CdBeGeO4 (Pnma)
functional: HSE06 hybrid DFT
net magnetic moment μ: 0.00 Bohr magnetons per atom

hexagonal Ta₅Ga₃C (P6₃/mcm)
functional: r2SCAN meta-GGA
net magnetic moment μ: 0.00 Bohr magnetons per atom

orthorhombic Ba₃Bi₂O (Pbam)
functional: r2SCAN+rVV10
net magnetic moment μ: 0.00 Bohr magnetons per atom

cubic Ac₃Ag₃As₄ (I4̄3d)
functional: r2SCAN meta-GGA
net magnetic moment μ: 0.00 Bohr magnetons per atom

tetragonal ordered Ge₀.₇₅Si₀.₂₅S₂ (P4̄m2)
functional: r2SCAN+rVV10
net magnetic moment μ: 0.00 Bohr magnetons per atom

monoclinic CuNiSe₄ (P2₁/c)
functional: r2SCAN meta-GGA
net magnetic moment μ: 0.00 Bohr magnetons per atom

tetragonal WRe (P4₂/mmc)
functional: r2SCAN meta-GGA
net magnetic moment μ: 0.00 Bohr magnetons per atom

Na5Ca2LaN2 (R-3m)
functional: vdW-DF-cx
net magnetic moment μ: 0.00 Bohr magnetons per atom

monoclinic MgBe₂S₃ (Cc)
functional: HSE06 hybrid DFT
net magnetic moment μ: 0.00 Bohr magnetons per atom

tetragonal NaBa₂Nb₄O₁₂ (P4/mmm)
functional: r2SCAN meta-GGA
net magnetic moment μ: 0.00 Bohr magnetons per atom

PbNd3Sn3TaO14 (P3121)
functional: r2SCAN meta-GGA
remark: 4f moments left out
net magnetic moment μ: 0.00 Bohr magnetons per atom

ScAs (P63/mmc)
functional: r2SCAN meta-GGA
net magnetic moment μ: 0.00 Bohr magnetons per atom